Simulation summary

Task: estimate the r²SCAN+rVV10 result for HfO(C2O4) (Pnna).
Answer: volume 12 Å³ per atom

Task: estimate the r2SCAN result for nickel scandium oxide (NiScO₂) (C2/m).
Answer: maximum local magnetic moment 0.97 μB, spontaneous magnetization 0.00 T and energy of the lowest non-ferromagnetic order relative to the ferromagnetic state -3 meV per magnetic atom

Q: What does PBEsol give for ScTi₁₄FeC₁₅H (I4̄m2)?
A: The magnetic moment per atom is 0.0 Bohr magnetons per atom.

Task: estimate the r2SCAN result for Cs₃CdO₅N (P1̄).
Answer: ρ 4.46 g/cm³, energy above the lowest-energy combination of other phases 29 meV/atom and E_coh 3.34 eV/atom

Q: What does r2SCAN give for protactinium chromium silicide (Pa₂CrSi₂) (Pbam) (treated as non-magnetic)?
A: The ρ is 10.25 g/cm³, the E_coh is 5.48 eV/atom and the DOS at E_F is 0.872 per eV per atom.

Q: What does r²SCAN+U give for zircon-type holmium chromate (remark: 4f levels left out)?
A: The calculated energy band gap is 0.4 eV.

Task: estimate the r2SCAN result for tantalum niobium carbide (TaNb₂C₃) (P6₃/mcm).
Answer: bulk modulus B 320 GPa

Q: What does r2SCAN give for strontium copper oxide (Sr₃Cu₂O₄) (C2/c)?
A: The ρ is 5.42 g/cm³, the energy above the lowest-energy combination of other phases is 63 meV/atom and the E_coh is 4.87 eV/atom.